Calculated properties

MACE-MPA-0 (machine-learned potential) gives MgInGa4O8 (F-43m) a heat of formation of -2.02 eV/atom.
vdW-DF-cx predicts that SrCdO2 (R-3m) has an electron band mass of 0.26 mₑ.
LDA gives ordered Ga$_{0.5}$Al$_{0.5}$BAs$_2$ (Amm2) a hole effective mass m$_h$* harmonically averaged over directions of 0.184 mₑ, a G$_{Hill}$ of 66.36 GPa, a Young's modulus (Voigt–Reuss–Hill average) of 163.7 GPa, a Poisson's ratio (Hill) of 0.233 and an empirically estimated Vickers hardness of 10.02 GPa.
OFR2 gives intermetallic Y$_2$CuAu (Fm$\bar{3}$m) a DOS within ~0.2 eV of E$_F$ of 0.560 states/eV per atom and an average band velocity magnitude at E$_F$ of 4.896 10⁵ m/s.
rVV10 gives Sn$_2$Sb$_2$Te$_5$ (P$\bar{3}$m1) a calculated energy gap of 0.16 eV.
PBEsol predicts that ordered Mg$_{0.2}$Cd$_{0.2}$Zn$_{0.6}$Te (Imm2) (remark: doubtful) has an ε$_s$ of 10.8.
WC predicts that intermetallic Li$_3$Ga (Fm$\bar{3}$m) (-3.6% equibiaxial strain in (110)) has a DOS within ~0.2 eV of E$_F$ of 0.382 states/eV per atom and an average band velocity magnitude at E$_F$ of 8.200 10⁵ m/s.
PBEsol predicts that Cs$_3$AuBr$_2$ (cesium gold bromide) (I4/mmm) has an elastic constant C$_{13}$ of 3.23 GPa, an elastic constant C$_{33}$ of 28.56 GPa, an elastic constant C$_{44}$ of 2.79 GPa, a Poisson's ratio (Hill) of 0.302, a speed of sound (longitudinal, polycrystalline) of 2.040 km/s and a polycrystalline transverse sound velocity of 1.086 km/s.
N12 predicts that YCuOSe (P4/nmm) has an ε$_s$ of 19.8.
r2SCAN+D3(BJ) gives ordered SnS$_{0.5}$Se$_{0.5}$Te (P3m1) (-2% equibiaxial strain in (0001)) (remark: without LO-TO splitting) a highest phonon wavenumber at q = 0 (without LO–TO splitting) of 290 1/cm.
BEEF-vdW predicts that MgCd$_3$Hg$_2$S$_6$ (magnesium cadmium mercury sulfide) (P3m1) (+0.8% strain applied along the [11$\bar{2}$0] axis) has an energy relative to the unstrained structure of 0.192 meV atom⁻¹ and an axial stress under uniaxial loading (tensile positive) of 0.347 GPa.
optB86b-vdW gives intermetallic BaMgCu (P4/nmm) a heat of formation of -0.06 eV/atom.
LDA gives intermetallic HfGa$_2$ (P6/mmm) a DOS within ~0.2 eV of E$_F$ of 0.184 states/eV per atom and an average band velocity magnitude at E$_F$ of 5.159 10⁵ m/s.
AM05 predicts that half-Heusler TiCoSb (+0.75% equibiaxial strain in (001)) (remark: doubtful) has an electron band mass of 2.19 mₑ.
rVV10 gives Pt$_3$TeO$_2$Se$_3$ (Cm) a G$_{Hill}$ of 27.94 GPa, a Young's modulus (Voigt–Reuss–Hill average) of 70.48 GPa, an ω$_{max}$(Γ) of the simulation cell of 439.6 1/cm, a Poisson's ratio (Hill) of 0.261, a speed of sound (longitudinal, polycrystalline) of 3.068 km/s and a polycrystalline transverse sound velocity of 1.744 km/s.
SevenNet-l3i5 (machine-learned potential) gives RuAgBi$_2$O$_6$ (ruthenium silver bismuth oxide) (R3) a minimum optical phonon frequency ω$_{min}$ at the Γ point (imaginary modes negative) of 48.80 1/cm.
PET-OMat-S (machine-learned potential) gives intermetallic Hf$_2$NiSn$_3$ (R$\bar{3}$m) a cell volume per atom of 20.4 Å^3/atom.
LDA predicts that intermetallic FeZn (Pm$\bar{3}$m) has a net magnetic moment μ of 0.86 μB per atom.
PBEsol gives CuAu-ordered CuAlS$_2$ a calculated smallest direct gap of 1.463 eV. Measurements on CuAlS2 (chalcopyrite, I-42d) find a band gap of 3.49 eV.
HISS gives CrB-type VB (uniaxially strained by -2.4% along [010], zero transverse strain) a DOS within ~0.2 eV of E$_F$ of 0.182 states/eV per atom, an average band velocity magnitude at E$_F$ of 4.887 10⁵ m/s, an energy relative to the unstrained structure of 12.82 meV atom⁻¹ and an axial stress under uniaxial loading (tensile positive) of -20.38 GPa.
HSE06 predicts that Ba4SeTe3 (Pmmm) (at 3 GPa) has a calculated smallest direct gap of 2.205 eV.
r²SCAN predicts that ZnV$_2$O$_6$ (zinc vanadium oxide) (Amm2) has a heat of formation of -2.25 eV/atom.
PBEsol gives Ag5Y (P4/mmm) a DOS within ~0.2 eV of E$_F$ of 0.384 states/eV per atom, a G$_{Hill}$ of 19.39 GPa, a Young's modulus (Voigt–Reuss–Hill average) of 54.55 GPa, an elastic constant C$_{11}$ of 99.63 GPa, an elastic constant C$_{12}$ of 97.42 GPa and an elastic constant C$_{13}$ of 90.25 GPa.
r²SCAN gives MoWO$_5$ (molybdenum tungsten oxide) (I4mm) a heat of formation of -1.96 eV/atom.
vdW-DF-cx gives Ta$_2$GaC (tantalum gallium carbide) (R$\bar{3}$m) a DOS within ~0.2 eV of E$_F$ of 0.461 states/eV per atom and an average band velocity magnitude at E$_F$ of 4.981 10⁵ m/s.
SOGGA predicts that cubic perovskite LiTaO$_3$ has a minimum optical phonon frequency ω$_{min}$ at the Γ point (imaginary modes negative) of -225.1 1/cm, a mean high-frequency relative permittivity of 5.319, a directionally averaged long-wavelength refractive index of 2.306 and a birefringence (n$_e$ − n$_o$) of 0.000. In the lab, LiTaO3 (R3c) shows an electronic permittivity of 4.75 (single crystal, at 500 nm, along c, square of index near 500 nm, not long-wavelength limit), a refractive index of 2.18 and a size of the birefringence of 0.002 (stoichiometric, negative sign).
MS-PBEl gives L12 FePd$_3$ (at 5 gigapascals) a net magnetic moment μ of 1.11 μB per atom. Experimentally, FePd3 (Cu3Au type, Pm-3m) at ambient pressure has a saturation moment per atom of 1.09 μB (0 K, ordered state).
rSCAN gives NbPdGe (niobium palladium germanide) (P6$_3$/mmc) a heat of formation of -0.38 eV/atom.
PET-OMat-S (machine-learned potential) gives KNa$_2$MgH$_5$ (potassium sodium magnesium hydride) (Immm) a heat of formation of -0.23 eV/atom.
r²SCAN predicts that ordered Sr$_{1.75}$Ca$_{0.25}$P (R3m) has a minimum optical phonon frequency ω$_{min}$ at the Γ point (imaginary modes negative) of 67.02 1/cm.
r2SCAN+D3(BJ) predicts that Sc2S2Se (R-3m) (remark: without LO-TO splitting) has a highest phonon wavenumber at q = 0 (without LO–TO splitting) of 357 1/cm.
PET-MAD-S 1.6 (machine-learned potential) predicts that AcLaLi4KCsAs4 (#8) has a cell volume per atom of 26.6 Å^3/atom.